{"compound": "C16 Al2Cu", "system": "Cd at the Cu position (Cd(Cu)), 6.25% Cd doping", "method": "DFT-r2SCAN", "cell parameter a [Å]": 6.060, "unit cell dimension c [Å]": 4.800, "avg. dopant–NN distance (10 neighbors) [Å]": 2.674, "relative change in volume per atom [%]": 2.041}
{"compound": "Bi2InS4Cl", "space_group": "C2/m", "system": "Pb substituting for Bi, 1 in 6", "method": "DFT-HSE06", "theoretical largest gap near E_F [eV]": 1.939, "theoretical energy gap between occupied and unoccupied states [eV]": 0.275, "net spin magnetic moment per cell [Bohr magnetons]": 0.999, "largest on-site spin moment [Bohr magnetons]": 0.152}